Simulation summary

| crystal | space group | theory | remark | formation energy referenced to the C2/m phases of Sc2AlN3 and Y2AlN3 [meV/atom] |
|---|---|---|---|---|
| Al2ScY3N6 | C2/m | LDA | doubtful: it includes the strain energy of another functional's geometry | 44.55 |